[DFT (r2SCAN)] Ta₀.₅Nb₀.₅Si₂ (space group P6₂22), random-alloy phase: mixing enthalpy = -1.0 meV atom⁻¹, interaction parameter Ω = -0.012 eV per shared site, mass density = 7.38 g/cc, excess volume relative to Vegard's law = 0.0 %
[DFT (r2SCAN)] Ta₃B₀.₅Ga₁.₅ (space group P4/mbm), random-alloy phase: mixing enthalpy = 64.4 meV atom⁻¹, interaction parameter Ω = 0.858 eV per shared site, mass density = 14 g/cc, excess volume relative to Vegard's law = 0.6 %
[r²SCAN+rVV10] CuGa(Te₀.₈₉₆S₀.₁₀₄)₂ (space group I4̄2d), random-alloy phase: mixing enthalpy = 17.1 meV atom⁻¹, interaction parameter Ω = 0.367 eV per shared site, mass density = 5.91 g/cc, excess volume relative to Vegard's law = 0.0 %
[DFT (r2SCAN)] (Ga₀.₁₀₄Al₀.₈₉₆)₂O₃ (space group C2/m), random-alloy phase: mixing enthalpy = 2.7 meV atom⁻¹, interaction parameter Ω = 0.072 eV per shared site, mass density = 3.88 g/cc, excess volume relative to Vegard's law = 0.0 %
[DFT (r2SCAN)] W0.5Mo0.5C (space group P-6m2), random alloy: mixing enthalpy = 1.0 meV atom⁻¹, interaction parameter Ω = 0.008 eV per shared site, mass density = 12.15 g/cc, excess volume relative to Vegard's law = 0.0 %
[r²SCAN+rVV10] InPSb (62.2% Sb) (space group F4̄3m), random-alloy phase: mixing enthalpy = 33.1 meV atom⁻¹, interaction parameter Ω = 0.282 eV per shared site, mass density = 5.44 g/cc, excess volume relative to Vegard's law = -0.4 %
[DFT (r2SCAN)] Sn₀.₆₁₉Hf₀.₃₈₁O₂ (space group P4₂/mnm), random-alloy phase: mixing enthalpy = 14.6 meV atom⁻¹, interaction parameter Ω = 0.185 eV per shared site, mass density = 7.81 g/cc, excess volume relative to Vegard's law = 0.2 %
[r²SCAN+rVV10] MgTeSe (11.1% Se) (space group F4̄3m), random-alloy phase: mixing enthalpy = 5.7 meV atom⁻¹, interaction parameter Ω = 0.114 eV per shared site, mass density = 3.75 g/cc, excess volume relative to Vegard's law = -0.2 %
[DFT (r2SCAN)] Ti0.733Ta0.267C (space group Fm-3m), random alloy: mixing enthalpy = -54.3 meV atom⁻¹, interaction parameter Ω = -0.555 eV per shared site, mass density = 7.60 g/cc, excess volume relative to Vegard's law = 0.3 %
[DFT (r2SCAN)] Cu₂Cd₀.₇₅Mn₀.₂₅SiS₄ (space group Pmn2₁), random-alloy phase: mixing enthalpy = 0.9 meV atom⁻¹, interaction parameter Ω = 0.038 eV per shared site, net spin moment m_s = 0.00 μ_B/atom, mass density = 4.18 g/cc, excess volume relative to Vegard's law = 0.0 %
[DFT (r2SCAN)] InScN (86.7% In) (space group P6₃mc), random-alloy phase: mixing enthalpy = 27.3 meV atom⁻¹, interaction parameter Ω = 0.473 eV per shared site, mass density = 6.43 g/cc, excess volume relative to Vegard's law = 0.6 %
[DFT (r2SCAN)] Ga0.109Al0.891As (space group F-43m), random alloy: mixing enthalpy = 1.3 meV atom⁻¹, interaction parameter Ω = 0.026 eV per shared site, mass density = 3.87 g/cc, excess volume relative to Vegard's law = 0.0 %
[r²SCAN+rVV10] ZnTeS (88.9% S) (space group F4̄3m), random-alloy phase: mixing enthalpy = 22.4 meV atom⁻¹, interaction parameter Ω = 0.454 eV per shared site, mass density = 4.44 g/cc, excess volume relative to Vegard's law = -0.1 %
[r²SCAN+rVV10] HgCdTe (74.3% Hg) (space group F4̄3m), random-alloy phase: mixing enthalpy = 2.9 meV atom⁻¹, interaction parameter Ω = 0.030 eV per shared site, mass density = 7.31 g/cc, excess volume relative to Vegard's law = 0.0 %
[r²SCAN+U] LuNi0.25Rh0.75O3 (space group P21/c), random alloy: mixing enthalpy = -13.7 meV atom⁻¹, interaction parameter Ω = -0.366 eV per shared site, net spin moment m_s = 0.05 μ_B/atom, mass density = 9.51 g/cc, excess volume relative to Vegard's law = 1.2 %
[DFT (r2SCAN)] (Ga₀.₆₂₅Y₀.₃₇₅)₂O₃ (space group C2/m), random-alloy phase (remark: The cell didn't keep the structure that is given, since its atoms moved up to 1.2 Å from their sites, so its values are those of a distorted form): mixing enthalpy = 82.2 meV atom⁻¹, interaction parameter Ω = 0.877 eV per shared site, mass density = 5.47 g/cc, excess volume relative to Vegard's law = 5.4 %
[r²SCAN+rVV10] Hf0.486Zr0.514S2 (space group P-3m1), random alloy: mixing enthalpy = 0.6 meV atom⁻¹, interaction parameter Ω = 0.007 eV per shared site, mass density = 4.84 g/cc, excess volume relative to Vegard's law = -0.1 %
[DFT (r2SCAN)] Mg₀.₇₅₄Sn₀.₂₄₆O (space group Fm3̄m), random-alloy phase (remark: The cell didn't keep the structure that is given, since its atoms moved up to 1.7 Å from their sites and it was strained by 6%, so its values are those of a distorted form): mixing enthalpy = 98.3 meV atom⁻¹, interaction parameter Ω = 1.060 eV per shared site, mass density = 4.32 g/cc, excess volume relative to Vegard's law = 13.9 %
[r²SCAN+rVV10] HgZnTe (11.4% Hg) (space group F4̄3m), random-alloy phase: mixing enthalpy = 4.1 meV atom⁻¹, interaction parameter Ω = 0.081 eV per shared site, mass density = 6.01 g/cc, excess volume relative to Vegard's law = -0.2 %
[DFT (r2SCAN)] Cr₂Ga₀.₂₅Al₀.₇₅C (space group P6₃/mmc), random-alloy phase: mixing enthalpy = 2.9 meV atom⁻¹, interaction parameter Ω = 0.061 eV per shared site, net spin moment m_s = 0.00 μ_B/atom, mass density = 5.66 g/cc, excess volume relative to Vegard's law = -1.2 %
[r²SCAN+U] V₀.₆₂₅Ti₀.₃₇₅O₂ (space group Pmma), random-alloy phase (remark: The cell didn't keep the structure that is given, since the atoms of one kind of site moved 0.15 Å together, so its values are those of a distorted form): mixing enthalpy = 10.2 meV atom⁻¹, interaction parameter Ω = 0.131 eV per shared site, net spin moment m_s = 0.21 μ_B/atom, mass density = 4.49 g/cc, excess volume relative to Vegard's law = 0.1 %
[DFT (r2SCAN)] Hf₀.₆₂₅Ti₀.₃₇₅O₂ (space group P2₁/c), random-alloy phase: mixing enthalpy = 22.7 meV atom⁻¹, interaction parameter Ω = 0.291 eV per shared site, mass density = 8.18 g/cc, excess volume relative to Vegard's law = 1.1 %
[DFT (r2SCAN)] LaSc₀.₅Rh₀.₅O₃ (space group Pnma), random-alloy phase: mixing enthalpy = -3.9 meV atom⁻¹, interaction parameter Ω = -0.077 eV per shared site, mass density = 6.73 g/cc, excess volume relative to Vegard's law = -0.4 %
[DFT (r2SCAN)] Gd₀.₇₅Y₀.₂₅AlO₃ (space group Pnma), random-alloy phase: mixing enthalpy = 1.3 meV atom⁻¹, interaction parameter Ω = 0.034 eV per shared site, net spin moment m_s = 0.00 μ_B/atom, mass density = 6.92 g/cc, excess volume relative to Vegard's law = 0.0 %